## tungsten substituting for gallium together with added hydrogen near the amorphous Al2O3/amorphous InGaZnO4 interface, distance from interface 1 into the amorphous InGaZnO4: 0.5 Å
TASK results
remark: one site in one model; shallow levels aren't counted; the passivant doesn't stay bonded at the defect; includes a wider rearrangement of the stack
stable charge with the Fermi level at the VBM of amorphous InGaZnO4: 4 e
stable charge with the Fermi level at the CBM of amorphous InGaZnO4: 2 e

## anatase TiO2 with 2 Sc for Ti and 1 O vacancy in 16 formula units, lowest arrangement found, stress-free, space group Pm, the ideal anatase cell's axes a ≤ b, single domain at 0 K and fixed strain
DFT-PBEsol results
remark: the same calculation in r2SCAN+rVV10 missed its lab check
mean static permittivity: 50.2
static permittivity along a: 59.3
static permittivity along b: 67.3
static permittivity along c: 23.9

## bare Si(100), with buckled dimers (p(2×2)), surface Si atom (bonded to 3 Si, and to Si of the adsorbate; 0.4 Å below the adsorbate-free surface's top heavy atom; one of 2 alike) beside intact adsorbed SiH2, coverage 0.85 per nm²
PBEsol ΔSCF on r2SCAN+rVV10 geometries results
remark: its lab check passed, but had no case like this
core-level Si 2p3/2 binding energy (from the vacuum level of the adsorbate-free surface, calibrated to one measured line): 104.10 eV
core-level Si 2p3/2 binding-energy shift (relative to the substrate's own line): -0.25 eV

## unimolecular gas-phase decomposition of SiH2(NiPr2) to SiH2 + NiPr2
ωB97M-V//ωB97X-D3(BJ) results
remark: not checked against measurements
bond dissociation energy at 0 K: 2.80 eV